Task: estimate the r²SCAN result for Au2AgPtPd4 [P4/mmm].
Answer: mean Bader effective charge Q_B of Pd 0.05 e, mean Bader effective charge Q_B of Pt -0.14 e, mean Bader effective charge Q_B of Ag 0.23 e and mean Bader effective charge Q_B of Au -0.14 e

Task: estimate the r²SCAN result for Ba3In3Ga8 [Immm].
Answer: mean Bader effective charge Q_B of Ba 1.17 e, mean Bader effective charge Q_B of In -0.16 e and mean Bader effective charge Q_B of Ga -0.38 e

Q: What does r²SCAN give for CeTiGe [I4/mmm]?
A: The mean Bader effective charge Q_B of Ce is 1.19 e, the mean Bader effective charge Q_B of Ti is 0.76 e and the mean Bader effective charge Q_B of Ge is -1.95 e.

Task: estimate the r²SCAN result for PdCuZnAl [P4mm].
Answer: mean Bader effective charge Q_B of Pd -1.30 e, mean Bader effective charge Q_B of Cu -0.72 e, mean Bader effective charge Q_B of Zn 0.27 e and mean Bader effective charge Q_B of Al 1.75 e

Q: What does r²SCAN+rVV10 give for RbTlCaCl4 [I4mm]?
A: The mean Bader effective charge Q_B of Rb is 0.88 e, the mean Bader effective charge Q_B of Tl is 0.79 e, the mean Bader effective charge Q_B of Ca is 1.57 e and the mean Bader effective charge Q_B of Cl is -0.81 e.

Q: What does r²SCAN give for KBO2 [R-3c]?
A: The mean Bader effective charge Q_B of K is 0.87 e, the mean Bader effective charge Q_B of B is 2.40 e and the mean Bader effective charge Q_B of O is -1.63 e.

Task: estimate the r²SCAN result for InRhTi [P-62m].
Answer: mean Bader effective charge Q_B of Ti 1.36 e, mean Bader effective charge Q_B of Rh -1.36 e and mean Bader effective charge Q_B of In 0.00 e

Task: estimate the r²SCAN result for Al3Zr2Si2 [C2/m].
Answer: mean Bader effective charge Q_B of Zr 1.25 e, mean Bader effective charge Q_B of Al 0.51 e and mean Bader effective charge Q_B of Si -2.02 e

Q: What does r²SCAN give for Ni9TiAs2 [P4/mmm]?
A: The mean Bader effective charge Q_B of Ti is 1.46 e, the mean Bader effective charge Q_B of Ni is -0.12 e and the mean Bader effective charge Q_B of As is -0.20 e.

Task: estimate the r²SCAN result for YRu4P3 [P4/mmm].
Answer: mean Bader effective charge Q_B of Y 1.76 e, mean Bader effective charge Q_B of Ru -0.16 e and mean Bader effective charge Q_B of P -0.38 e

Q: What does r²SCAN+rVV10 give for celecoxib form III (C17H14F3N3O2S)?
A: The mean Bader effective charge Q_B of C is 0.17 e, the mean Bader effective charge Q_B of H is 0.13 e, the mean Bader effective charge Q_B of O is -1.40 e, the mean Bader effective charge Q_B of N is -1.02 e, the mean Bader effective charge Q_B of S is 3.24 e and the mean Bader effective charge Q_B of F is -0.68 e.

Task: estimate the r²SCAN result for Th2Ru2Tl [Cmmm].
Answer: mean Bader effective charge Q_B of Th 1.46 e, mean Bader effective charge Q_B of Ru -1.17 e and mean Bader effective charge Q_B of Tl -0.59 e